Calculated properties

| compound | space group | theory | remark | formation energy [eV per atom] |
|---|---|---|---|---|
| LuDyFe4 | F-43m | PET-OMat-S (machine-learned potential) | - | -0.1 |
| InGa2Sb3 | P63mc | DFT (LDA) | - | -0.1 |
| CSi₃ | R3m | DFT-r2SCAN | - | 0.3 |
| ZrTaSe2Te2 | P2/m | SevenNet-l3i5 (machine-learned potential) | doubtful: it relaxed to a cell whose proportions differ from the given one's by over 8% | -0.8 |
| Pb₂ZrSnO₆ | P4mm | DFT-r2SCAN | doubtful: it includes the strain energy of another functional's geometry | -2.2 |
| CrGaS₂I₂ | Pmm2 | DFT (LDA) | doubtful: it includes the strain energy of another functional's geometry | -0.8 |
| CdSnO₃ | C2/m | DFT-r2SCAN | - | -1.6 |
| TaNb₂Si₃C₆ | P3m1 | DFT-r2SCAN | doubtful: it includes the strain energy of another functional's geometry | -0.1 |
| Y₄V₃SnO₁₄ | R-3m | PBE+U | - | -3.2 |
| MgCdPb2O4 | P4mm | r²SCAN+rVV10 | - | -1.5 |
| YTiO3 | R3c | DFT-r2SCAN | doubtful: it includes the strain energy of another functional's geometry | -3.5 |
| Ag2B | P42/mnm | PET-MAD-S 1.6 (machine-learned potential) | - | 0.8 |